orthorhombic Pt2Sr3Si2 (space group Immm, no. 71) was studied in DFT-r2SCAN, where its avg. Bader charge (Sr) equals 1.36 e, its avg. Bader charge (Pt) equals -2.10 e and its avg. Bader charge (Si) equals 0.06 e.
orthorhombic Rb2O2 (space group Immm, no. 71) was studied in DFT-r2SCAN, where its avg. Bader charge (Rb) equals 0.82 e and its avg. Bader charge (O) equals -0.82 e.
Ti4CrZn3 (space group P4/mmm) was studied in DFT-r2SCAN, where its avg. Bader charge (Ti) equals 1.08 e, its avg. Bader charge (Cr) equals -1.05 e and its avg. Bader charge (Zn) equals -1.09 e.
Within DFT-r2SCAN, Ta3NbAu (space group P-1) is found to have an avg. Bader charge (Ta) of 0.31 e, an avg. Bader charge (Nb) of 0.46 e and an avg. Bader charge (Au) of -1.39 e.